Simulation summary

According to r2SCAN+rVV10, a free-standing (111) film of 2 cation layers cut from polar orthorhombic (Pca21) Hf0.5Zr0.5O2 (polar axis c, Hf and Zr in alternate planes, with 4 × (O replaced by 2 F) on each face per 45 Å² cell) (remark: the same calculation in HSE06 missed its lab check; it may have no barrier to the lower form; only metastable; the k-mesh can miss a band edge) has a depth of the bulk valence band maximum below the vacuum level of the positive polar face of 9.73 eV and a bulk-based ionization potential (IP) of the negative polar face of 10.16 eV.
At the one-shot HSE06 on r2SCAN+rVV10 orbitals and geometries level, a free-standing (111) film of 4 cation layers cut from non-polar orthorhombic (Pbcn) HfO2 (indexed on a 4.9 × 5.7 × 5.2 Å cell, bare) (remark: not checked against measurements; it may have no barrier to the lower form; only metastable; the k-mesh can miss a band edge) shows an ionisation energy (mean of both faces) of 7.79 eV, a mean electron affinity of the two faces of 2.10 eV and a calculated electronic band gap (counting any surface states) of 5.69 eV.
At the HSE06 on r2SCAN+rVV10 geometries level, a Pca2_1 ZrO2 (001) slab in vacuum (6 cation layers) (bare slab, polar direction along c, face labels follow the polarization of the bulk-truncated structure) (remark: not checked against measurements; the film left that phase as it relaxed, and what it became depends on the search; the k-mesh can miss a band edge) shows an ionization energy I at the face with positive polarization charge of 8.18 eV, an IE of the P⁻ face of 8.18 eV, an electron affinity (positive polarization face) of 2.94 eV, an EA of the negatively polarized surface of 2.94 eV and a calculated electronic band gap (counting any surface states) of 5.24 eV.